First-principles data

formula	space group	system	functional	remark	result
alpha-Al2O3	R-3c	Te on O's site, net spin 0 μB at charge +2 and 1 μB at charge +1	DD-r²SCAN	-	transition level above valence band (+2/+1) 4.49 eV; transition level below conduction band (+2/+1) 5.66 eV
4H-SiC	-	pair made of a Si-on-C antisite and F in an interstitial position, quasi-cubic C site, spin moment 0 μB in charge state +3 and 1 μB in charge state +2	DFT-r2SCAN	one charge is never the lowest (negative U); this method missed its lab check	transition level above valence band (+3/+2) 0.56 eV; transition level below conduction band (+3/+2) 2.05 eV
ferroelectric orthorhombic HfO₂	-	Fe in an interstitial position	DD-RSH-CAM	a lower state may be missing; less sure for a partly filled d or f shell; this method missed its lab check	transition level above valence band (0/-2) 6.06 eV; transition level below conduction band (0/-2) 1.06 eV